DFT results

With r2SCAN+rVV10, we obtain for P4/mmm TaRu(101) on Pnma ThSe2(100) a closest atomic contact across the interface of 2.40 angstrom and an interface dipole potential step ΔV of -0.36 eV.

Calculations on NiP3/Ge (001) with r2SCAN yield an interfacial energy of 0.68 J/m2.

Calculations on P-3m1 HfS2 (0001) covered by F-43m BN (110) with r2SCAN+rVV10 yield a work of separation of 0.30 J/m2, a closest atomic contact across the interface of 3.22 angstrom and an interface dipole potential step ΔV of -0.07 eV.

With r2SCAN+rVV10, we obtain for Pmn2_1 Cu2HgSiS4 (110) covered by P6_422 TaSi2 (10-10) (remark: this method failed a lab check: work of separation) a work of separation of 1.53 J/m2.

Calculations on P212121 Rb2S5(001) on P42/mnm SnO2(110) with r2SCAN+rVV10 yield a work of separation of 0.85 J/m2, a closest atomic contact across the interface of 2.55 angstrom and an interface dipole potential step ΔV of -2.90 eV.

Calculations on a Cmcm ZrSi2 (021)/P-4m2 AlInP2 (112) [zincblende (110)] stack with r2SCAN+rVV10 with HSE06 band edges (remark: this method failed a lab check: a barrier's change between two metals on one substrate) yield an n-type SBH of 0.73 eV and a p-type SBH of 1.46 eV.

With r2SCAN+rVV10, we obtain for P6_3/mmc WSe2 (0001) covered by P6_3/mmc Hf2S (0001) (remark: this method failed a lab check: work of separation) a work of separation of 1.81 J/m2.

With r2SCAN+rVV10, we obtain for Fm-3m VN(100) on Pbcn W2C(101) a work of separation of 3.12 J/m2, a closest atomic contact across the interface of 1.96 angstrom and a Φ(VN) − Φ(W2C) of -0.90 eV.